DFT results

TASK on r2SCAN geometries run on Zn2SnO4 (P4122):Ce_Sn 12.5%, 1.5×10²¹ cm⁻³, periodically doped with neutral impurities, r2SCAN cell parameters from before doping, excluding SOC (remark: not checked against measurements) finished: calculated mean energy of the second-lowest Ce f level in the gap (above the valence band edge) = 2.72 eV, calculated bottom of the second-lowest Ce f level in the gap (above the valence band edge) = 2.70 eV, calculated top of the second-lowest Ce f level in the gap (above the valence band edge) = 2.74 eV, filling of the second-lowest Ce f level in the gap = 0.0 %, share on Ce of the second-lowest Ce f level in the gap = 97 %